First-principles data

amorphous In-Zn mixed oxide with a molar In-to-Zn ratio of 1:3, O atom (bonded to 1 In and 2 Zn at 1.95 to 2.12 Å), defect-free quenched configuration #7
functional: HSE06 on r²SCAN geometries
remark: such values missed their lab check; a learned potential made the glass; the sign means little, as η is near 1
¹⁷O quadrupole coupling C_Q (eQV_zz/h): 2.31 MHz

amorphous In-Zn mixed oxide with a molar In-to-Zn ratio of 2:1, O atom (bonded to 4 In; 2.79 Å from the defect) at an O vacancy holding one H (charge -1; as H on metal; the missing O was bonded to 3 In; nearest metals In at 1.8 Å, In at 2.1 Å, In at 2.7 Å, In at 3.5 Å and In at 3.6 Å)
functional: HSE06 on r²SCAN geometries
remark: such values missed their lab check; a learned potential made the glass; it may ionize in a larger cell; metals trap two of the electrons, and in HSE06 such forms are almost never as stable as charge +1
¹⁷O quadrupole coupling C_Q (eQV_zz/h): -1.26 MHz

amorphous oxide with a metal composition of In:Ga:Zn = 2:1:2, O atom (bonded to 2 In and 1 Zn; 2.45 Å from the defect) at an O vacancy with one H 2.2 Å away (charge -1; as H on metal; the missing O was bonded to 3 In and 1 Ga; the metals nearest to the vacant site are Ga at 1.6 Å, In at 2.2 Å, In at 2.5 Å, In at 2.5 Å and Ga at 3.4 Å)
functional: HSE06 on r²SCAN geometries
remark: such values missed their lab check; a learned potential made the glass; it may ionize in a larger cell; metals trap two of the electrons, and in HSE06 such forms are almost never as stable as charge +1
¹⁷O quadrupole coupling C_Q (eQV_zz/h): 4.89 MHz

amorphous In-Ga-Zn oxide (In:Ga:Zn = 3:1:1), O atom (bonded to 2 In, 1 Ga and 1 Zn; 3.17 Å from the defect) at interstitial H (charge -1; as H on metal; nearest metals Zn at 1.6 Å, In at 2.0 Å, In at 2.7 Å, Ga at 3.1 Å and In at 3.4 Å)
functional: r2SCAN meta-GGA
remark: such values missed their lab check; a learned potential made the glass; usually not the lowest form at this charge
¹⁷O quadrupole coupling C_Q (eQV_zz/h): 3.45 MHz
quadrupolar asymmetry: 0.81

amorphous Ga-Zn oxide (Ga:Zn = 1:1), O atom (bonded to 2 Ga and 1 Zn; to 1 Ga and 2 Zn without the defect; 3.66 Å from the defect) at an O vacancy (charge +2; the missing O was bonded to 4 Zn; nearest metals Zn at 2.3 Å, Zn at 2.5 Å, Zn at 2.7 Å, Zn at 2.7 Å and Ga at 3.3 Å)
functional: r2SCAN meta-GGA
remark: such values missed their lab check; a learned potential made the glass
¹⁷O quadrupole coupling C_Q (eQV_zz/h): 3.92 MHz
quadrupolar asymmetry: 0.35

amorphous Ga-Zn mixed oxide with a molar Ga-to-Zn ratio of 1:2, O atom (bonded to 1 Ga and 2 Zn; 2.63 Å from the defect) at an O vacancy (charge 0; the missing O was bonded to 3 Ga and 1 Zn; nearest metals Ga at 1.6 Å, Ga at 1.7 Å, Ga at 2.1 Å, Zn at 2.4 Å and Ga at 3.1 Å)
functional: r2SCAN meta-GGA
remark: such values missed their lab check; a learned potential made the glass
¹⁷O quadrupole coupling C_Q (eQV_zz/h): 4.66 MHz
quadrupolar asymmetry: 0.76

amorphous In-Zn mixed oxide with a molar In-to-Zn ratio of 1:2, O atom (neighbours Zn at 1.89 Å (which has 4 O), Zn at 1.93 Å (3 O), Zn at 2.00 Å (4 O), Zn at 2.24 Å (4 O); 2.97 Å from the defect) at an O vacancy holding one H (charge +1; as H on metal; the missing O was bonded to 4 Zn; nearest metals Zn at 1.9 Å, Zn at 1.9 Å, Zn at 2.4 Å, Zn at 3.1 Å and Zn at 3.2 Å)
functional: HSE06 on r²SCAN geometries
remark: such values missed their lab check; a learned potential made the glass; the sign means little, as η is near 1
¹⁷O quadrupole coupling C_Q (eQV_zz/h): 3.82 MHz
quadrupolar asymmetry: 0.98

amorphous In-Ga-Zn oxide (In:Ga:Zn = 1:4:1), O atom (bonded to 1 In and 2 Ga at 1.84 to 2.08 Å) (the higher in coupling of 2 such), defect-free, quenched sample 6
functional: HSE06 on r²SCAN geometries
remark: such values missed their lab check; a learned potential made the glass
¹⁷O quadrupole coupling C_Q (eQV_zz/h): 6.74 MHz

amorphous In-Ga oxide (In:Ga = 1:2), O atom (bonded to 2 In and 1 Ga at 1.83 to 2.10 Å), defect-free, quenched sample 8
functional: r2SCAN meta-GGA
remark: such values missed their lab check; a learned potential made the glass
¹⁷O quadrupole coupling C_Q (eQV_zz/h): 5.90 MHz
quadrupolar asymmetry: 0.38

amorphous Ga-Zn mixed oxide with a molar Ga-to-Zn ratio of 2:1, O atom (bonded to 2 Ga and 1 Zn at 1.84 to 1.85 Å), defect-free quenched configuration #8
functional: HSE06 on r²SCAN geometries
remark: such values missed their lab check; a learned potential made the glass
¹⁷O quadrupole coupling C_Q (eQV_zz/h): 5.35 MHz

amorphous oxide with a metal composition of In:Ga:Zn = 2:1:3, O atom (bonded to 2 In and 2 Zn; 3.69 Å from the defect) at interstitial H (charge +1; as a hydroxyl; nearest metals Zn at 2.4 Å, Ga at 2.4 Å, In at 2.4 Å, Zn at 2.6 Å and In at 2.7 Å)
functional: LAK on r²SCAN geometries
remark: such values missed their lab check; a learned potential made the glass; includes a lasting rearrangement of the glass
¹⁷O quadrupole coupling C_Q (eQV_zz/h): -2.47 MHz

amorphous Ga-Zn mixed oxide with a molar Ga-to-Zn ratio of 1:5, O atom (bonded to 1 Ga and 2 Zn; 3.36 Å from the defect) at an O vacancy (charge 0; the missing O was bonded to 4 Zn; nearest metals Zn at 1.5 Å, Zn at 1.8 Å, Zn at 1.9 Å, Zn at 2.5 Å and Zn at 3.3 Å)
functional: LAK on r²SCAN geometries
remark: such values missed their lab check; a learned potential made the glass
¹⁷O quadrupole coupling C_Q (eQV_zz/h): 5.52 MHz

amorphous Ga₂O₃, O atom (bonded to 3 Ga; 3.40 Å from the defect) at an O vacancy holding two H (charge +2; as one H on metal and a hydroxyl; the missing O was bonded to 3 Ga; nearest metals Ga at 1.9 Å, Ga at 2.3 Å, Ga at 2.5 Å, Ga at 2.7 Å and Ga at 2.9 Å)
functional: LAK on r²SCAN geometries
remark: such values missed their lab check; a learned potential made the glass
¹⁷O quadrupole coupling C_Q (eQV_zz/h): 4.96 MHz

amorphous Ga-Zn mixed oxide with a molar Ga-to-Zn ratio of 5:1, O atom (bonded to 3 Ga; 3.21 Å from the defect) at an O vacancy (charge +2; the missing O was bonded to 3 Ga; nearest metals Ga at 1.7 Å, Ga at 2.4 Å, Ga at 2.7 Å, Ga at 2.9 Å and Ga at 3.2 Å)
functional: r2SCAN meta-GGA
remark: such values missed their lab check; a learned potential made the glass
¹⁷O quadrupole coupling C_Q (eQV_zz/h): 4.98 MHz
quadrupolar asymmetry: 0.49

amorphous In-Ga-Zn oxide (In:Ga:Zn = 3:2:1), O atom (bonded to 2 In and 1 Ga at 1.87 to 2.20 Å), defect-free, quenched sample 7
functional: HSE06 on r²SCAN geometries
remark: such values missed their lab check; a learned potential made the glass
¹⁷O quadrupole coupling C_Q (eQV_zz/h): 5.00 MHz

amorphous oxide with a metal composition of In:Ga:Zn = 2:3:1, O atom (bonded to 2 In and 1 Ga; 2.83 Å from the defect) at an O vacancy holding one H (charge +1; as H on metal; the missing O was bonded to 1 In, 2 Ga and 1 Zn; nearest metals Ga at 2.0 Å, Zn at 2.1 Å, In at 2.3 Å, Ga at 2.4 Å and Ga at 3.4 Å)
functional: r2SCAN meta-GGA
remark: such values missed their lab check; a learned potential made the glass; includes a lasting rearrangement of the glass
¹⁷O quadrupole coupling C_Q (eQV_zz/h): 4.48 MHz
quadrupolar asymmetry: 0.56

amorphous In2O3, O atom (bonded to 3 In; to 4 In without the defect; 1.72 Å from the defect) at an O vacancy holding two H (charge +2; as one H on metal and a hydroxyl; the missing O was bonded to 4 In; nearest metals In at 2.0 Å, In at 2.3 Å, In at 2.4 Å, In at 2.9 Å and In at 4.0 Å)
functional: HSE06 on r²SCAN geometries
remark: such values missed their lab check; a learned potential made the glass
¹⁷O quadrupole coupling C_Q (eQV_zz/h): 4.48 MHz

amorphous In-Ga mixed oxide with a molar In-to-Ga ratio of 2:1, O atom (bonded to 3 In and 1 Ga at 1.93 to 2.28 Å), defect-free quenched configuration #7
functional: r2SCAN meta-GGA
remark: such values missed their lab check; a learned potential made the glass
¹⁷O quadrupole coupling C_Q (eQV_zz/h): 3.20 MHz
quadrupolar asymmetry: 0.27

amorphous In-Zn mixed oxide with a molar In-to-Zn ratio of 5:1, O atom (bonded to 4 In; 3.76 Å from the defect) at an O vacancy (charge +2; the missing O was bonded to 1 In and 2 Zn; nearest metals Zn at 2.0 Å, Zn at 2.1 Å, In at 2.3 Å, Zn at 3.2 Å and In at 3.6 Å)
functional: LAK on r²SCAN geometries
remark: such values missed their lab check; a learned potential made the glass
¹⁷O quadrupole coupling C_Q (eQV_zz/h): -1.82 MHz

amorphous In-Ga oxide (In:Ga = 3:1), O atom (bonded to 4 In; 2.60 Å from the defect) at an O vacancy (charge 0; the missing O was bonded to 4 In; nearest metals In at 1.8 Å, In at 2.0 Å, In at 2.4 Å, In at 2.6 Å and In at 3.3 Å)
functional: LAK on r²SCAN geometries
remark: such values missed their lab check; a learned potential made the glass; it may ionize in a larger cell
¹⁷O quadrupole coupling C_Q (eQV_zz/h): -2.06 MHz

amorphous In-Zn mixed oxide with a molar In-to-Zn ratio of 1:5, O atom (neighbours Zn at 1.93 Å (which has 4 O), Zn at 1.95 Å (4 O), Zn at 1.99 Å (4 O), Zn at 2.04 Å (3 O); 2.34 Å from the defect) at an O vacancy holding one H (charge -1; as H on metal; the missing O was bonded to 1 In and 3 Zn; nearest metals Zn at 1.6 Å, Zn at 1.9 Å, In at 2.1 Å, Zn at 2.5 Å and Zn at 3.1 Å)
functional: r2SCAN meta-GGA
remark: such values missed their lab check; a learned potential made the glass; it may ionize in a larger cell; metals trap two of the electrons, and in HSE06 such forms are almost never as stable as charge +1
¹⁷O quadrupole coupling C_Q (eQV_zz/h): -1.35 MHz
quadrupolar asymmetry: 0.53

amorphous In-Ga mixed oxide with a molar In-to-Ga ratio of 1:5, O atom (bonded to 3 Ga; 3.98 Å from the defect) at interstitial H (charge +1; as a hydroxyl; nearest metals Ga at 2.4 Å, Ga at 2.5 Å, In at 2.5 Å, Ga at 2.7 Å and Ga at 3.3 Å)
functional: LAK on r²SCAN geometries
remark: such values missed their lab check; a learned potential made the glass
¹⁷O quadrupole coupling C_Q (eQV_zz/h): 4.35 MHz

amorphous oxide with a metal composition of In:Ga:Zn = 2:1:1, O atom (bonded to 2 In, 1 Ga and 1 Zn at 1.82 to 2.40 Å), defect-free quenched configuration #8
functional: HSE06 on r²SCAN geometries
remark: such values missed their lab check; a learned potential made the glass
¹⁷O quadrupole coupling C_Q (eQV_zz/h): -3.29 MHz

amorphous oxide with a metal composition of In:Ga:Zn = 5:1:6, O atom (bonded to 1 In, 1 Ga and 1 Zn; 2.78 Å from the defect) at an O vacancy holding one H (charge -1; as H on metal; the missing O was bonded to 1 In, 1 Ga and 2 Zn; nearest metals Ga at 1.5 Å, Zn at 1.9 Å, In at 2.0 Å, Zn at 2.7 Å and Zn at 2.8 Å)
functional: LAK on r²SCAN geometries
remark: such values missed their lab check; a learned potential made the glass; it may ionize in a larger cell; metals trap two of the electrons, and in HSE06 such forms are almost never as stable as charge +1
¹⁷O quadrupole coupling C_Q (eQV_zz/h): 3.67 MHz

amorphous oxide with a metal composition of In:Ga:Zn = 10:1:1, O atom (bonded to 4 In; 3.38 Å from the defect) at an O vacancy with one H 2.5 Å away (charge -1; as H on metal; the missing O was bonded to 3 In and 1 Ga; the metals nearest to the vacant site are Ga at 1.6 Å, In at 2.1 Å, In at 2.2 Å, In at 2.4 Å and In at 3.6 Å)
functional: r2SCAN meta-GGA
remark: such values missed their lab check; a learned potential made the glass; the structure isn't a minimum in HSE06; metals trap two of the electrons, and in HSE06 such forms are almost never as stable as charge +1; the sign means little, as η is near 1
¹⁷O quadrupole coupling C_Q (eQV_zz/h): -2.50 MHz
quadrupolar asymmetry: 0.98

amorphous In-Zn mixed oxide with a molar In-to-Zn ratio of 1:1, O atom (bonded to 3 In and 1 Zn at 2.00 to 2.64 Å), defect-free quenched configuration #6
functional: HSE06 on r²SCAN geometries
remark: such values missed their lab check; a learned potential made the glass
¹⁷O quadrupole coupling C_Q (eQV_zz/h): 1.48 MHz

amorphous In-Ga-Zn oxide (In:Ga:Zn = 1:1:2), O atom (neighbours Zn at 1.88 Å (which has 3 O), Zn at 1.99 Å (4 O), In at 2.25 Å (6 O), In at 2.53 Å (5 O); 2.4 Å from the defect) at an O vacancy (charge +2; the missing O was bonded to 1 Ga and 3 Zn; nearest metals Zn at 2.1 Å, Zn at 2.3 Å, Ga at 2.9 Å, Zn at 2.9 Å and Zn at 3.4 Å)
functional: LAK on r²SCAN geometries
remark: such values missed their lab check; a learned potential made the glass
¹⁷O quadrupole coupling C_Q (eQV_zz/h): 2.60 MHz
quadrupolar asymmetry: 0.52

amorphous oxide with a metal composition of In:Ga:Zn = 1:1:4, O atom (bonded to 1 In and 3 Zn; 3.26 Å from the defect) at an O vacancy holding one H (charge +1; as H on metal; the missing O was bonded to 1 Ga and 2 Zn; nearest metals Ga at 1.8 Å, Zn at 2.1 Å, Zn at 2.8 Å, Zn at 3.2 Å and Zn at 3.3 Å)
functional: HSE06 on r²SCAN geometries
remark: such values missed their lab check; a learned potential made the glass
¹⁷O quadrupole coupling C_Q (eQV_zz/h): 3.95 MHz

amorphous In-Ga oxide (In:Ga = 1:1), O atom (bonded to 2 In and 1 Ga; 3.15 Å from the defect) at an O vacancy holding one H (charge -1; as H on metal; the missing O was bonded to 3 In and 1 Ga; nearest metals Ga at 1.5 Å, In at 2.4 Å, In at 2.4 Å, In at 2.5 Å and Ga at 3.6 Å)
functional: r2SCAN meta-GGA
remark: such values missed their lab check; a learned potential made the glass; it may ionize in a larger cell; metals trap two of the electrons, and in HSE06 such forms are almost never as stable as charge +1
¹⁷O quadrupole coupling C_Q (eQV_zz/h): 5.80 MHz
quadrupolar asymmetry: 0.47

amorphous oxide with a metal composition of In:Ga:Zn = 4:1:1, O atom (neighbours Zn at 1.93 Å (which has 4 O), In at 2.11 Å (6 O), In at 2.15 Å (5 O), In at 2.53 Å (4 O); 3.1 Å from the defect) at an O vacancy (charge 0; the missing O was bonded to 4 In; nearest metals In at 1.8 Å, In at 2.1 Å, In at 2.2 Å, In at 2.8 Å and In at 3.5 Å)
functional: HSE06 on r²SCAN geometries
remark: such values missed their lab check; a learned potential made the glass; includes a lasting rearrangement of the glass
¹⁷O quadrupole coupling C_Q (eQV_zz/h): 3.18 MHz
quadrupolar asymmetry: 0.62